clean Ru(0001) surface, reaction Hf(MeCp)2Me(OMe) → C14H19HfO* + H* (by C-H scission; Hf(MeCp)2Me(OMe) = methoxo(methyl)bis(methylcyclopentadienyl)hafnium) at a full inhibitor layer of butylphosphonic acid (bound by BuPO3H2 → PC4H10O3* + ½ H2; 5.7 per nm²), less one molecule per cell,, supercell area of 1.57 nm² by r²SCAN+rVV10 (remark: an unconfirmed saddle; the reference layer relaxed to a lower form) -> Bader charge on the reacting Ru atom in the transition state 0.09 e, Bader charge on the reacting C atom in the transition state -0.08 e, Bader charge on the reacting H atom in the transition state -0.18 e